Crystal	Space group	System	Functional	Result	observed
BaTl2Se2O8	R-3m	-	MS0	cell volume per atom 17.4 Å^3/atom	-
WC-type TaN	-	+2.25% shear strain between [1-100] and [11-20]	r2SCAN+SOC	theoretical energy gap 0.00 eV	unstrained TaN (ε, hexagonal B35): band gap 0 eV (a metal, no gap)